Computed values

P substituting for O (5-fold site) in Cd2SnO4 (Pbam) (1 in 16) was studied in DFT-r2SCAN, where its lattice constant a equals 5.638 Å, its lattice constant b equals 10.41 Å, its lattice constant c equals 3.205 Å, its mean distance from the doped site to its 5 nearest neighbours equals 2.521 Å and its change in volume per atom equals 5.923 %.

As2AuF11O (P1) (middle dopant pair) was studied in r2SCAN+D3(BJ), where its lattice constant a equals 5.719 Å, its lattice constant b equals 8.553 Å, its lattice constant c equals 8.742 Å and its shortest distance between the two O atoms equals 2.909 Å.

A Cu atom occupying a Mg lattice site in Gd3MgO (R-3m) (site fraction 1/6) was studied in DFT-PBEsol, where its lattice constant a equals 6.773 Å, its lattice constant c equals 8.315 Å, its mean distance from the doped site to its 12 nearest neighbours equals 3.354 Å and its change in volume per atom equals -1.418 %.

A Bi atom occupying a Ge lattice site in orthorhombic copper cadmium germanium sulfide (site fraction 1/4) was studied in DFT-r2SCAN, where its lattice constant a equals 7.758 Å, its lattice constant b equals 6.627 Å, its lattice constant c equals 6.368 Å, its mean distance from the doped site to its 4 nearest neighbours equals 2.622 Å and its change in volume per atom equals 3.415 %.

Al2CuNi2Ti (Amm2) was studied in DFT-r2SCAN, where its lattice constant a equals 2.780 Å, its lattice constant b equals 4.221 Å, its lattice constant c equals 12.93 Å, its density equals 6.189 g/cm³, its mean distance to the nearest neighbour equals 2.516 Å and its shortest distance between two atoms equals 2.507 Å.

Within DFT-r2SCAN, AgAlSiTe4 (I-4) is found to have a lattice constant a of 6.167 Å and a lattice constant c of 11.46 Å.

Within DFT-r2SCAN, CNTaW (P-6m2) is found to have a lattice constant a of 2.932 Å and a lattice constant c of 11.48 Å.

Within DFT-r2SCAN, Zr substituting for Mo in γ-MoC (P-6m2) (1 in 18) is found to have a lattice constant a of 2.928 Å, a lattice constant c of 2.826 Å, a mean distance from the doped site to its 6 nearest neighbours of 2.288 Å and a change in volume per atom of 1.486 %.